DFT results

Formula; System; Method; Remark; XPS chemical shift of Hf 4f7/2 from the substrate component [eV]
fluorinated monoclinic HfO2(-111) surface (18.3 F/nm²); "surface Hf atom (bonded to 3 O and 4 F, and to Cl of the adsorbate; 2.1 Å below the adsorbate-free surface's top heavy atom) beside intact adsorbed AlMe2Cl, at a coverage of 0.76/nm²"; PBEsol ΔSCF on r²SCAN+rVV10 geometries; "its lab check passed, but had no case like this; the surface is metastable, as it has a lower form; a bond of the surface opens; less sure, as electrons probably drifted into a level that the hole pulls down; less sure for a transition metal in a compound"; 0.99